Simulation summary

formula; space group; case; theory; remark; result
orthorhombic TaRh; #51; Zr_Ta defect (site 1 of 2), 1 out of 12; SOGGA; doubtful: it includes the strain energy of another functional's geometry; substitutional energy -0.2 eV
orthorhombic TlAg₃Al₂F₁₀; #25; -; vdW-DF3-opt1; -; electron band mass 0.82 m₀
trigonal Cu₃Ru₃Nb₂; #164; -; LDA; -; calculated bandgap 0.0 eV
orthorhombic FePd₂S₂; #72; -; PBEsol; -; formation energy from the elements -0.4 eV atom⁻¹